| Formula | Case | Functional | Remark | Hf 4f7/2 CLS relative to the substrate component [eV] | Initial-state part of BE(Hf 4f7/2) − BE(substrate Hf 4f7/2) [eV] | Hf 4f7/2 final-state shift vs. the substrate line [eV] |
|---|---|---|---|---|---|---|
| clean monoclinic HfO2(001) slab | surface Hf atom (bonded to 5 O, and to C of the adsorbate; 0.8 Å below the adsorbate-free surface's top heavy atom) beside intact adsorbed AlMe3, coverage 0.95 × 10¹⁴ cm⁻² | r2SCAN ΔSCF on r2SCAN+rVV10 geometries | its lab check passed, but had no case like this; the surface is metastable, as it has a lower form; at best metastable, as a reacted form is lower; less sure for a transition metal in a compound | 0.11 | 0.06 | 0.05 |